{"compound": "Cs2Hg3I8·H2O", "space_group": "Cm", "method": "r2SCAN+rVV10 and r2SCAN", "strongest infrared line [cm-1]": 3720, "strongest infrared line's intensity [km/mol]": 634, "total infrared intensity [km/mol]": 2330, "highest polar longitudinal frequency [cm-1]": 3722}
{"compound": "Ba2Se2SiTe2", "space_group": "P2_1/m", "method": "r2SCAN+rVV10 and r2SCAN", "strongest infrared line [cm-1]": 370, "strongest infrared line's intensity [km/mol]": 370, "total infrared intensity [km/mol]": 1355, "highest polar longitudinal frequency [cm-1]": 421}
{"compound": "MnO8Pd2Zn2", "space_group": "C2/m", "method": "r2SCAN and HSE06", "strongest infrared line [cm-1]": 485, "strongest infrared line's intensity [km/mol]": 2265, "total infrared intensity [km/mol]": 8733, "highest polar longitudinal frequency [cm-1]": 710}
{"compound": "CaF10Fe2", "space_group": "Pc", "method": "r2SCAN+U and HSE06", "strongest infrared line [cm-1]": 621, "strongest infrared line's intensity [km/mol]": 527, "total infrared intensity [km/mol]": 4126, "highest polar longitudinal frequency [cm-1]": 764}
{"compound": "O4RhV", "space_group": "Cmcm", "method": "r²SCAN", "strongest infrared line [cm-1]": 657, "strongest infrared line's intensity [km/mol]": 2279, "total infrared intensity [km/mol]": 5245, "highest polar longitudinal frequency [cm-1]": 951}
{"compound": "LaO6Y3", "space_group": "Ia-3", "method": "r²SCAN", "strongest infrared line [cm-1]": 352, "strongest infrared line's intensity [km/mol]": 3924, "total infrared intensity [km/mol]": 8585, "highest polar longitudinal frequency [cm-1]": 605}
{"compound": "LaO2TeY", "space_group": "I4mm", "method": "r²SCAN", "strongest infrared line [cm-1]": 327, "strongest infrared line's intensity [km/mol]": 2815, "total infrared intensity [km/mol]": 4455, "highest polar longitudinal frequency [cm-1]": 543}
{"compound": "Cl5Cs2Dy", "space_group": "Pnma", "method": "r2SCAN+rVV10 and r2SCAN", "strongest infrared line [cm-1]": 250, "strongest infrared line's intensity [km/mol]": 205, "total infrared intensity [km/mol]": 1054, "highest polar longitudinal frequency [cm-1]": 300}
{"compound": "S2Sr3Te", "space_group": "P-3m1", "method": "r2SCAN+rVV10 and r2SCAN", "strongest infrared line [cm-1]": 178, "strongest infrared line's intensity [km/mol]": 1060, "total infrared intensity [km/mol]": 1781, "highest polar longitudinal frequency [cm-1]": 267}
{"compound": "CsReOF6", "space_group": "P21/c", "method": "r²SCAN", "strongest infrared line [cm-1]": 591, "strongest infrared line's intensity [km/mol]": 400, "total infrared intensity [km/mol]": 1741, "highest polar longitudinal frequency [cm-1]": 1052}
{"compound": "Ga2TeSe4", "space_group": "I4/m", "method": "r2SCAN+rVV10 and r2SCAN", "strongest infrared line [cm-1]": 120, "strongest infrared line's intensity [km/mol]": 832, "total infrared intensity [km/mol]": 2028, "highest polar longitudinal frequency [cm-1]": 269}
{"compound": "CH3Cl3Te", "space_group": "P21/c", "method": "r2SCAN+rVV10 and r2SCAN", "strongest infrared line [cm-1]": 186, "strongest infrared line's intensity [km/mol]": 209, "total infrared intensity [km/mol]": 1148, "highest polar longitudinal frequency [cm-1]": 3182}
{"compound": "BaIn2Te4", "space_group": "Cccm", "method": "r2SCAN+rVV10 and r2SCAN", "strongest infrared line [cm-1]": 143, "strongest infrared line's intensity [km/mol]": 316, "total infrared intensity [km/mol]": 998, "highest polar longitudinal frequency [cm-1]": 184}
{"compound": "orthorhombic Ag2SO4", "space_group": "Fddd", "method": "r²SCAN", "strongest infrared line [cm-1]": 1039, "strongest infrared line's intensity [km/mol]": 1081, "total infrared intensity [km/mol]": 3695, "highest polar longitudinal frequency [cm-1]": 1122}
{"compound": "BiCrO6Sr2", "space_group": "C2/m", "method": "r2SCAN+U and HSE06", "strongest infrared line [cm-1]": 542, "strongest infrared line's intensity [km/mol]": 1509, "total infrared intensity [km/mol]": 8662, "highest polar longitudinal frequency [cm-1]": 699}
{"compound": "CaAu2GeSe2S2", "space_group": "C2", "method": "r2SCAN+rVV10 and r2SCAN", "strongest infrared line [cm-1]": 254, "strongest infrared line's intensity [km/mol]": 404, "total infrared intensity [km/mol]": 1436, "highest polar longitudinal frequency [cm-1]": 374}